Computed values

* BaPb3O4 (barium lead oxide) (P-62c, #190), (10-10)-oriented surface, against: GaAs: band alignment (HSE06, as a correction to r2SCAN+rVV10) (remark: the crystal distorts in a learned potential) conduction-band discontinuity with respect to GaAs (HSE06 hybrid functional, lowest-energy surface) 1.82 eV, Ev(GaAs) − Ev (HSE06, lowest-energy facet) -0.39 eV, lower of the HSE06 electron and hole injection barriers from GaAs -0.39 eV
* MoNa4O4Te (P-42m, #111), (101)-oriented surface, against: GaAs: band alignment (HSE06, as a correction to r2SCAN+rVV10) conduction-band discontinuity with respect to GaAs (HSE06 hybrid functional, lowest-energy surface) 2.10 eV, Ev(GaAs) − Ev (HSE06, lowest-energy facet) -0.56 eV, lower of the HSE06 electron and hole injection barriers from GaAs -0.56 eV